{"compound": "fluorite-type CoSi2", "space_group": "Fm-3m", "system": "(111) surface, 15.5 Å film", "method": "MACE-MPA-0 (machine-learned potential)", "surface energy [J/m²]": 1.51}
{"compound": "rock-salt MgS", "space_group": "Fm-3m", "system": "(001) surface, 7.8 Å film", "method": "MS2", "remark": "doubtful: it includes the strain energy of another functional's geometry", "surface energy [J/m²]": 0.49}
{"compound": "beta-Ga2O3", "space_group": "C2/m", "system": "(001) surface, 16.9 Å film", "method": "r2SCAN+D3(BJ)", "remark": "doubtful: it includes the strain energy of another functional's geometry", "surface energy [J/m²]": 1.53}
{"compound": "TiGa3", "space_group": "Pm-3m", "system": "(111) surface, 9.1 Å film", "method": "PBEsol", "surface energy [J/m²]": 0.63}
{"compound": "epsilon-Ag3Sn", "space_group": "Pmmn", "system": "(100) surface, 7.2 Å film", "method": "r2SCAN", "surface energy [J/m²]": 0.71}
{"compound": "Ta₂CN", "space_group": "Imm2, no. 44", "system": "(100) surface, 4.5 Å thick layer", "method": "r2SCAN+SOC", "remark": "doubtful: it includes the strain energy of another functional's geometry", "surface energy [J/m²]": 3.17}
{"compound": "alpha-Al", "system": "(110) surface, 11.4 Å thick layer", "method": "PBEsol", "surface energy [J/m²]": 1.14, "expt.": "Al (Fm-3m): mean surface energy = 1.14 J/m² (in ultra high vacuum or helium)"}
{"compound": "C40 NbSi₂", "space_group": "P6₂22, no. 180", "system": "(0001) surface, 4.4 Å thick layer", "method": "PBE", "remark": "doubtful: it includes the strain energy of another functional's geometry", "surface energy [J/m²]": 2.14}
{"compound": "Bi₂Se₃", "space_group": "Pnma, no. 62", "system": "(001) surface, 11.4 Å thick layer", "method": "PBEsol", "surface energy [J/m²]": 0.28}
{"compound": "TiMoCS", "space_group": "P6̄m2, no. 187", "system": "(112̄0) surface, 8.0 Å thick layer", "method": "PBE", "surface energy [J/m²]": 1.63}
{"compound": "Ti₂PtNiSi₂", "space_group": "Pmn2₁, no. 31", "system": "(100) surface, 5.6 Å thick layer", "method": "r2SCAN", "surface energy [J/m²]": 2.54}
{"compound": "SnSSe", "space_group": "Imma, no. 74", "system": "(110) surface, 8.0 Å thick layer", "method": "LDA", "remark": "doubtful: it includes the strain energy of another functional's geometry", "surface energy [J/m²]": 0.50}